Crystal & Symmetry & System & Functional & Result \\
\hline
CoNi2Te2 & Ibam & - & MACE-MPA-0 (machine-learned potential) & lowest zone-centre optic mode frequency (negative when imaginary) 50.73 cm⁻¹ \\
tetragonal La-Zn-Al compound La2Zn5Al3 & P-4m2 & neutral interstitial He, 30-atom cell, chemical potentials of the pure elements & PET-MAD-S 1.6 (machine-learned potential) & E_f 1.94 eV \\
tetragonal TlAlPo2 & I4/mcm & (1 0 1) surface plane, film 8.1 angstroms in thickness & HSE12 & computed direct band gap 1.747 eV \\
cubic La-Ru-Al compound La5Ru3Al2 & I213 & neutral vacant Al site, 40-atom supercell & vdW-DF2 & computed HOMO-LUMO energy gap ΔEHL 0.000 eV \\